Pca2_1 ZrO₂ (101) slab in vacuum (8 cation layers), polar axis along c, 3 O per surface replaced by 2 F each, per 37 Å² cell by r2SCAN+rVV10 (remark: not checked against measurements; it may have no barrier to the lower form; only metastable) -> spacing between cation layers 7 and 8 (counted from the polarization's positive face) 1.877 Å
Pca2_1 HfO₂ (101) slab in vacuum (12 cation layers), polarization along c, 1 OH⁻ adsorbed on the positive surface and 1 H⁺ on the negative surface per 36 Å² cell by r2SCAN+rVV10 (remark: not checked against measurements) -> spacing between cation layers 7 and 8 (counted from the polarization's positive face) 1.806 Å, spacing between cation layers 8 and 9 (counted from the polarization's positive face) 1.824 Å, spacing between cation layers 9 and 10 (counted from the polarization's positive face) 1.786 Å, spacing between cation layers 10 and 11 (counted from the polarization's positive face) 1.911 Å, spacing between cation layers 11 and 12 (counted from the polarization's positive face) 1.614 Å
a free-standing (101) film of 12 cation layers cut from polar orthorhombic (Pca21) Hf0.5Zr0.5O2, polar axis c, Hf and Zr in alternate planes, 1×2 cell, with 1 × (O²⁻ added on the positive face and O²⁻ taken off on the negative face) per 74 Å² cell by r2SCAN+rVV10 (remark: not checked against measurements) -> spacing between cation layers 7 and 8 (counted from the polarization's positive face) 1.810 Å, spacing between cation layers 8 and 9 (counted from the polarization's positive face) 1.824 Å, spacing between cation layers 9 and 10 (counted from the polarization's positive face) 1.809 Å, spacing between cation layers 10 and 11 (counted from the polarization's positive face) 1.882 Å, spacing between cation layers 11 and 12 (counted from the polarization's positive face) 1.670 Å